DFT results

compound & symmetry & theory & result \\
\hline
Cd1 Cu2 O2 Si1 Te2 & C2 & PBEsol & heat of formation -0.70 eV/atom \\
Al7 Co2 Nb2 Ta1 & Cm & r²SCAN & shortest Ta–neighbor distance in the first coordination shell 2.655 Å; longest Ta–neighbour distance in the first coordination sphere 2.887 Å \\